Simulation summary

rhombohedral KLaTeS (R3m) / r2SCAN+rVV10 / formation enthalpy: -1.95 eV per atom
RbTiO(PO4) (Pna21) / r2SCAN / formation enthalpy: -2.85 eV per atom
Li2CuH3 (C2/c) / r2SCAN / formation enthalpy: -0.30 eV per atom
La4Cu2N (I4/mmm) / r2SCAN / formation enthalpy: -0.48 eV per atom
tetragonal K2NaNiF6 (I4/mmm) / r2SCAN+U / formation enthalpy: -2.67 eV per atom
Ba3Rh2Ga9 (Immm) / r2SCAN / formation enthalpy: -0.51 eV per atom
Ca3Ga4Ge4 (Immm) / r2SCAN / formation enthalpy: -0.39 eV per atom
cubic MgRh2Zn (Fm-3m) / r2SCAN / formation enthalpy: -0.45 eV per atom
monoclinic TaF5 (C2/c) / r2SCAN+rVV10 / formation enthalpy: -3.41 eV per atom [experimental value: TaF5 (C2/m): formation enthalpy = -1902 kJ/mol, or -3.285 eV/atom (298 K)]
triclinic Cs3Pb2P7O21 (P-1) / r2SCAN / formation enthalpy: -2.31 eV per atom
monoclinic CaLa2Co4Ga2 (C2/m) / r2SCAN / formation enthalpy: -0.21 eV per atom
monoclinic LiTlY2Cl8 (P2/m) / r2SCAN+rVV10 / formation enthalpy: -2.30 eV per atom
Sc2Ni4Ga3 (Cmce) / r2SCAN / formation enthalpy: -0.56 eV per atom
monoclinic C12H24S4 (P2_1) / r2SCAN+rVV10 / formation enthalpy: -0.13 eV per atom
tetragonal Nb4FeBi2 (I4/mcm) / r2SCAN / formation enthalpy: -0.03 eV per atom
W2CoRh5 (Amm2) / r2SCAN / formation enthalpy: -0.22 eV per atom
hexagonal MgCu2In (P6_3/mmc) / r2SCAN / formation enthalpy: -0.10 eV per atom
AgNbF6 (R-3) / r2SCAN / formation enthalpy: -2.85 eV per atom
monoclinic HfTi2Ni3PdAs4 (Pm) / r2SCAN / formation enthalpy: -0.77 eV per atom
Hf2ZrNiRh2Al3 (Amm2) / r2SCAN / formation enthalpy: -0.84 eV per atom
C7H6CuMo2N4O7 (P-1) / r2SCAN+rVV10 / formation enthalpy: -0.66 eV per atom
tetragonal CoNi2PtN (P4/mmm) / r2SCAN / formation enthalpy: -0.03 eV per atom
orthorhombic SrIn2S4 (Cmcm) / r2SCAN / formation enthalpy: -1.24 eV per atom
orthorhombic Rb2NaZnAs2 (Ibam) / r2SCAN+rVV10 / formation enthalpy: -0.49 eV per atom